Calculated properties

According to r2SCAN+U shifted to the HSE06 gap, LiPbTiF<sub>6</sub> (space group Cc, #9) has a direct absorption edge (α = 1 μm⁻¹) of 3.36 eV, a calculated energy difference ΔE (absorption onset minus band gap) of 0.07 eV, a direct absorption edge (α = 10 μm⁻¹) of 6.67 eV, a direct optical absorption coefficient α at λ = 589 nm of 0.00 per μm and a theoretical maximum power conversion efficiency of a 0.5 μm thick solar cell from direct absorption of 0.6 %.

At the r2SCAN level, K<sub>4</sub>Al<sub>3</sub>Si<sub>3</sub>O<sub>12</sub>Cl (space group P-43n, #218) shows an E<sub>f</sub> of -2.95 eV/atom.

At the r2SCAN+rVV10 level, C<sub>10</sub>H<sub>12</sub>Cl<sub>2</sub>N<sub>2</sub>Si (space group C2/c, #15) shows a bulk modulus B of 13 GPa.

At the r2SCAN+rVV10 level, K<sub>3</sub>Tm<sub>3</sub>ZrS<sub>8</sub> (space group R-3m, #166) shows an E<sub>f</sub> of -2.13 eV/atom.

According to r2SCAN, ZrTi<sub>2</sub>Ru<sub>3</sub> (space group P4/mmm, #123) has an imaginary dielectric function ε<sub>2</sub> (interband only) at 0.5 eV of 23, an imaginary dielectric function ε<sub>2</sub> (interband only) at 0.75 eV of 27, an imaginary dielectric function ε<sub>2</sub> (interband only) at 1 eV of 22, an imaginary dielectric function ε<sub>2</sub> (interband only) at 1.25 eV of 21, an imaginary dielectric function ε<sub>2</sub> (interband only) at 1.5 eV of 21 and an imaginary dielectric function ε<sub>2</sub> (interband only) at 2 eV of 34.

According to r2SCAN, the Mössbauer signal from 99Ru nuclei in LaRu<sub>2</sub>SnP (space group P4/nmm, #129) has a mean isomer shift δ with respect to metallic ruthenium of -0.37 mm/s.

According to r2SCAN+U, FeHfF<sub>6</sub> (space group Immm, #71) has a principal component of the electric field gradient at the iron site of 21.0 ×10²¹ V/m², a Fe quadrupolar asymmetry parameter η<sub>Q</sub> of 0.05, a principal component of the electric field gradient at the hafnium site of -3.33 ×10²¹ V/m², a Hf quadrupolar asymmetry parameter η<sub>Q</sub> of 0.01, a magnitude of the Hf quadrupole coupling constant of 271 MHz and a highest nuclear quadrupole resonance frequency of hafnium of 58.1 MHz.

According to r2SCAN+rVV10, La3PTe2 (space group P-3m1) has a shortest La–P bond length of 3.00 Å and a shortest La–Te bond length of 3.21 Å.

According to HSE06, ordered Rb<sub>0.5</sub>K<sub>0.5</sub>AgPo (space group P-3m1, #164) has a calculated E<sub>g</sub>^dir of 0.45 eV and a calculated electronic band gap E<sub>g</sub> with SOC included of 0.00 eV.

At the r2SCAN+rVV10 level, RbYMnTe<sub>3</sub> (space group Cmcm, #63) shows an electron DOS effective mass of 4.7 m0, an effective density of states at the conduction band edge at 300 K of 2.6e+20 per cm³, a separation between the lowest conduction band and the next one of the same spin of 0.00 eV, a valence-band hole effective mass of 1.0 m0, an effective hole mass for density of states calculations of 1.3 m0 and a hole effective density of states (Nv) at 300 K of 3.9e+19 per cm³.

At the r2SCAN level, Pd<sub>5</sub>Au<sub>6</sub>Zn (space group Immm, #71) shows an average interband dielectric loss factor ε″ over the 800–2500 nm band of 24.

As measured, NaLaP2O7 (Pnma) has a density of 3.81 g/cm³ (single crystal, calculated from X-ray cell, X-ray diffraction). At the r2SCAN level, NaLaP<sub>2</sub>O<sub>7</sub> (space group Pnma, #62) shows an energy above the hull (EAH) of 0.0 meV atom⁻¹, a cohesive energy (E<sub>coh</sub>) of 5.77 eV/atom and a mass density of 3.80 g/cm3.

According to r2SCAN, Ge<sub>2</sub>ON<sub>2</sub> (space group Cmc2<sub>1</sub>, #36) has a n(N 2p) per atom summed over filled states of 4.4 and an occupied N 2p band centre relative to the VBM of -2.87 eV.

At the r2SCAN+rVV10 level, SrSn<sub>4</sub>Se<sub>8</sub> (space group R-3m, #166) (remark: metallic, and in good metals electrons carry most of the heat) shows a K/μ of 1.69, a longitudinal sound velocity v<sub>L</sub> of 3.11 km/s, a sound velocity v<sub>T</sub> (shear mode) of 1.79 km/s, an average speed of sound of 1.98 km/s, a θ<sub>D</sub> of 189 K and a κ<sub>min</sub> of 0.38 W/mK.

At the HSE06 level, CdCr2PaO8 (space group I-4m2) shows a maximum absolute site-projected moment within Cr spheres of 1.51 μ_B.

According to HSE06, Ba<sub>3</sub>Lu<sub>2</sub>MoO<sub>9</sub> (space group P-3m1, #164) has a calculated E<sub>g</sub>^dir of 3.09 eV, a calculated electronic band gap E<sub>g</sub> with SOC included of 3.03 eV and a calculated direct band gap with SOC of 3.03 eV.

At the r2SCAN level, NbGe (space group Cmcm, #63) shows a volume-normalized absorption cross section of a small nanosphere in water (400–700 nm) of 11 μm²/μm³ and a volume-normalized absorption cross section of a small nanosphere in water (700–1350 nm) of 4.6 μm²/μm³.

At the r2SCAN level, Ag3Au4Zn2 (space group C2/m) shows an electronic density of states at the Fermi level N(E<sub>F</sub>) of 0.24 per eV per atom.

At the r2SCAN level, Sr4MgTi3O12 (space group Im-3m) shows a bulk modulus B of 156 GPa.

According to r2SCAN, SrHgPb (space group P6<sub>3</sub>mc, #186) has a shortest Hg–Pb bond length of 3.01 Å and a shortest Sr–Hg bond length of 3.33 Å.

At the r2SCAN+rVV10 level, BaBi5 (space group Cmmm) shows a reflectivity at 450 nm of 70 %, a reflectivity at 550 nm of 68 %, a reflectivity at 633 nm of 68 % and a reflectivity at 650 nm of 67 %.

According to r2SCAN, LaPdSi<sub>3</sub> (space group P2/m, #10) has a plasma energy ħω_p of 3.51 eV, a Fermi velocity v<sub>F</sub> (rms) of 5.74 ×10⁵ m/s, a resistivity–mean free path product (ρλ) of 24.9 ×10⁻¹⁶ Ω m², a minimum plasma frequency of 2.32 eV, a largest principal plasma frequency of 4.10 eV and a ρλ along the most favorable axis of 19.2 ×10⁻¹⁶ Ω m².

According to r2SCAN, CaIr<sub>2</sub>P<sub>2</sub> (space group P3<sub>2</sub>21, #154) has an E<sub>f</sub> of -1.03 eV/atom.

At the r2SCAN level, NbCo<sub>2</sub>Cu (space group P4/mmm, #123) shows a L* value of 85, a colour parameter a* of -1, a CIELAB yellow-blue coordinate b* of 1 and a metric chroma C*<sub>ab</sub> of 1.